First-principles data

Crystal; Symmetry; System; Functional; Remark; Result
NiIn2SnBi; P3m1; -; r2SCAN meta-GGA; -; electronic DOS in a window of about ±0.2 eV centered on the Fermi energy 0.479 states/eV per atom
InP; I4/m; at 0.5 GPa; DFT (PBEsol); -; electronic DOS in a window of about ±0.2 eV centered on the Fermi energy 0.398 states/eV per atom
MgAg2Sn; P4/mmm; -; HISS; -; electronic DOS in a window of about ±0.2 eV centered on the Fermi energy 0.245 states/eV per atom
tetragonal Au1 C1 Mn1 Sc2; P4/mmm, No. 123; pressurized to 2 GPa; HSE06 hybrid DFT; not the ground state; "electronic DOS in a window of about ±0.2 eV centered on the Fermi energy 0.301 states/eV per atom; spin polarisation near the Fermi level 21.88 %; maximum local spin moment 3.629 Bohr magnetons"